Simulation summary

Formula & System & Method & Remark & Result \\
\hline
In in place of Ge or Si at the interface of SiO2 on Si0.5Ge0.5(001) & 1.62×10¹⁴ per cm² & DFT (r2SCAN) & energies inside the insulator are largely the cost of charging the slab; an idealized interface; this method failed its lab check & ΔE (substituting for Ge in bulk Si₀.₅Ge₀.₅, relative to the main interface site) 0.27 eV; ΔE (substituting for Si in bulk Si₀.₅Ge₀.₅, relative to the main interface site) 0.19 eV; substitutional impurity energy on the silicon site in the sixth atomic plane of Si₀.₅Ge₀.₅, referenced to the principal interface site 0.14 eV; energy on the Si site in the third Si₀.₅Ge₀.₅ atomic layer relative to the main interface site 0.00 eV; energy on the Ge site in the third Si₀.₅Ge₀.₅ atomic layer relative to the main interface site 0.06 eV; energy difference ΔE (Si site in the 2nd Si₀.₅Ge₀.₅ atomic plane minus main interfacial site) 0.24 eV \\
AlTi₄N₃(0001) (P6₃/mmc)/PbSb₂O₆(112̄0) (P3̄1m) interface & - & r²SCAN+rVV10 & this method failed a lab check: work of separation & W_sep 4.79 J/m2 \\
Te₃SeO₈(001) (P1̄)/Cu₂CdSiS₄(010) (Pmn2₁) interface & - & r²SCAN+rVV10 & - & W_sep 0.33 J/m2; minimum interfacial distance 2.20 Å; dipole potential step across the interface -0.76 eV \\
H as an interstitial at the interface of PtSi(110) on Si(111) & 1.3×10¹⁴ per cm² & DFT (r2SCAN) & another sort of site lies lower; a lone dopant may differ; an idealized interface; this method failed its lab check & segregation energy from bulk Si -1.41 eV; energy of segregation to the interface from within PtSi -1.15 eV; solute partitioning energy from silicon into PtSi -0.26 eV; ΔφBn, doped minus clean interface 0.12 eV \\